First-principles data

Compound, System, Method, Lower end of the Co–Co bond-length range [Å], d_max(Co–Co) [Å], d(Co–C_ads) [Å], d(Co–N_ads) [Å]
bare Co(0001), "surface Co atom (bonded to 9 Co, and to C and N of the adsorbate; 0.1 Å below the adsorbate-free surface's top heavy atom) beside intact adsorbed benzotriazole, coverage 1.19 per nm²", r2SCAN+rVV10, 2.34, 2.56, 2.09, 2.34